compound & space group & system & method & remark & result \\
\hline
Co & #225 & free-standing 0.46 nm diameter [110] nanowire, 4 atoms per unit cell, T = 300 K, transport along the wire axis & r2SCAN on rescaled PBEsol geometries & not checked against measurements & ballistic conductance (Fermi level shifted by -0.2 eV) 2.85 G₀; ballistic conductance (Fermi level shifted by -0.1 eV) 3.28 G₀; ballistic conductance (Fermi level shifted by +0.1 eV) 3.97 G₀; ballistic conductance (Fermi level shifted by +0.2 eV) 3.66 G₀ \\
Al & #225 & free-standing 0.66 nm diameter [110] nanowire, 6 atoms per unit cell, T = 300 K, transport along the wire axis & DFT-r2SCAN & not checked against measurements & ballistic conductance 9.94 G₀; ballistic conductance per cross-sectional area 2.28 ×10¹⁵ S/m²; ratio to the bulk's ballistic conductance per area 1.66; ratio to the bulk's conductivity (at the same constant relaxation time) 1.26 \\
Mo & #229 & free-standing 1.26 nm diameter [100] nanowire, 25 atoms per unit cell, T = 300 K, transport along the wire axis & PBEsol + non-self-consistent spin-orbit coupling on rescaled r2SCAN geometries & not checked against measurements & ballistic conductance 23.6 G₀; ballistic conductance per cross-sectional area 1.50 ×10¹⁵ S/m²; ratio to the bulk's ballistic conductance per area 1.15; ratio to the bulk's conductivity (at the same constant relaxation time) 0.712 \\
Ta & #229 & free-standing 0.98 nm diameter [111] nanowire, 12 atoms per unit cell, T = 300 K, transport along the wire axis & DFT-r2SCAN & not checked against measurements; magnetic here, unlike the bulk, perhaps spuriously; functionals differ widely on its moments & ballistic conductance 9.27 G₀; ballistic conductance per cross-sectional area 0.947 ×10¹⁵ S/m²; ratio to the bulk's ballistic conductance per area 0.555; ratio to the bulk's conductivity (at the same constant relaxation time) 0.425; share of the ballistic conductance in the majority spin channel 38 % \\
PtAl & P213 & free-standing 1.09 nm diameter [111] nanowire, 54 atoms per repeat, as Al27Pt27, 300 K, current along the wire & PBEsol + non-self-consistent spin-orbit coupling on rescaled r2SCAN geometries & not checked against measurements; partly reconstructed from the ideal cut; the k-mesh may miscount a channel & ballistic conductance 2.70 G₀; ballistic conductance per cross-sectional area 0.226 ×10¹⁵ S/m²; ratio to the bulk's ballistic conductance per area 1.12; ratio to the bulk's conductivity (at the same constant relaxation time) 0.407 \\
Ag & #225 & free-standing 0.98 nm diameter [111] nanowire, 31 atoms per unit cell, T = 300 K, transport along the wire axis & PBEsol + non-self-consistent spin-orbit coupling on rescaled r2SCAN geometries & not checked against measurements & ballistic conductance 5.56 G₀; ballistic conductance per cross-sectional area 0.586 ×10¹⁵ S/m²; ratio to the bulk's ballistic conductance per area 0.666; ratio to the bulk's conductivity (at the same constant relaxation time) 0.332 \\
WSi$_{2}$ & #139 & free-standing 1.65 nm diameter [110] nanowire, 72 atoms/cell, cell formula W$_{24}$Si$_{48}$, 300 K, I ∥ wire axis & RPBE on rescaled r2SCAN geometries & not checked against measurements; functionals differ widely on its moments; its moments gain little, and may vanish with more k-points; the k-mesh may miscount a channel & ballistic conductance 4.79 G₀; ballistic conductance per cross-sectional area 0.171 ×10¹⁵ S/m²; ratio to the bulk's ballistic conductance per area 1.29; ratio to the bulk's conductivity (at the same constant relaxation time) 0.270; share of the ballistic conductance in the majority spin channel 55 % \\
MoSi$_{2}$ & #139 & free-standing 1.26 nm diameter [100] nanowire, 30 atoms/cell, cell formula Mo$_{10}$Si$_{20}$, 300 K, I ∥ wire axis & PBEsol on rescaled r2SCAN geometries & not checked against measurements & ballistic conductance 5.31 G₀; ballistic conductance per cross-sectional area 0.330 ×10¹⁵ S/m²; ratio to the bulk's ballistic conductance per area 2.80; ratio to the bulk's conductivity (at the same constant relaxation time) 1.44 \\
CoAl & #221 & free-standing 0.46 nm diameter [110] nanowire, 6 atoms/cell, cell formula Al$_{3}$Co$_{3}$, 300 K, I ∥ wire axis & r2SCAN on rescaled PBEsol geometries & not checked against measurements; partly reconstructed from the ideal cut & ballistic conductance 1.20 G₀; ballistic conductance per cross-sectional area 0.551 ×10¹⁵ S/m²; ratio to the bulk's ballistic conductance per area 1.45; ratio to the bulk's conductivity (at the same constant relaxation time) 2.26; share of the ballistic conductance in the majority spin channel 100 % \\
RuAl & Pm-3m & free-standing 0.8 nm diameter [110] nanowire, 16 atoms per repeat, as Al8Ru8, 300 K, current along the wire & PBEsol on rescaled r2SCAN geometries & not checked against measurements & ballistic conductance (Fermi level shifted by -0.2 eV) 5.48 G₀; ballistic conductance (Fermi level shifted by -0.1 eV) 6.73 G₀; ballistic conductance (Fermi level shifted by +0.1 eV) 7.11 G₀; ballistic conductance (Fermi level shifted by +0.2 eV) 6.28 G₀ \\
Mo$_{2}$N & #141 & free-standing 0.57 nm diameter [100] nanowire, 9 atoms/cell, cell formula Mo$_{6}$N$_{3}$, 300 K, I ∥ wire axis & PBEsol on rescaled r2SCAN geometries & not checked against measurements; partly reconstructed from the ideal cut; gapped, so only thermal carriers conduct and the value is very unsure & ballistic conductance 0.0871 G₀; ballistic conductance per cross-sectional area 0.0270 ×10¹⁵ S/m²; ratio to the bulk's ballistic conductance per area 0.0283; ratio to the bulk's conductivity (at the same constant relaxation time) 0.0075 \\
Al3Sc & Pm-3m & free-standing 0.95 nm diameter [110] nanowire, 24 atoms per repeat, as Al18Sc6, 300 K, current along the wire & PBEsol on rescaled r2SCAN geometries & not checked against measurements & ballistic conductance 5.41 G₀; ballistic conductance per cross-sectional area 0.595 ×10¹⁵ S/m²; ratio to the bulk's ballistic conductance per area 1.03; ratio to the bulk's conductivity (at the same constant relaxation time) 0.606 \\
Nb & Im-3m & free-standing 0.75 nm diameter [111] nanowire, 7 atoms per repeat, 300 K, current along the wire & RPBE on rescaled r2SCAN geometries & not checked against measurements & ballistic conductance 8.92 G₀; ballistic conductance per cross-sectional area 1.53 ×10¹⁵ S/m²; ratio to the bulk's ballistic conductance per area 0.835; ratio to the bulk's conductivity (at the same constant relaxation time) 0.771; share of the ballistic conductance in the majority spin channel 50 % \\
Cu & #225 & free-standing 0.99 nm diameter [111] nanowire, 42 atoms per unit cell, T = 300 K, transport along the wire axis & RPBE on rescaled r2SCAN geometries & not checked against measurements & ballistic conductance (Fermi level shifted by -0.2 eV) 9.02 G₀; ballistic conductance (Fermi level shifted by -0.1 eV) 10.8 G₀; ballistic conductance (Fermi level shifted by +0.1 eV) 8.32 G₀; ballistic conductance (Fermi level shifted by +0.2 eV) 10.6 G₀ \\
TaP & #109 & free-standing 0.65 nm diameter [110] nanowire, 10 atoms/cell, cell formula Ta$_{5}$P$_{5}$, 300 K, I ∥ wire axis & PBEsol on rescaled r2SCAN geometries & not checked against measurements; partly reconstructed from the ideal cut & ballistic conductance (Fermi level shifted by -0.2 eV) 3.94 G₀; ballistic conductance (Fermi level shifted by -0.1 eV) 3.96 G₀; ballistic conductance (Fermi level shifted by +0.1 eV) 2.96 G₀; ballistic conductance (Fermi level shifted by +0.2 eV) 2.30 G₀ \\
NiAl & #221 & free-standing 0.86 nm diameter [110] nanowire, 20 atoms/cell, cell formula Al$_{10}$Ni$_{10}$, 300 K, I ∥ wire axis & PBEsol on rescaled r2SCAN geometries & not checked against measurements & ballistic conductance 5.71 G₀; ballistic conductance per cross-sectional area 0.764 ×10¹⁵ S/m²; ratio to the bulk's ballistic conductance per area 0.741; ratio to the bulk's conductivity (at the same constant relaxation time) 0.440 \\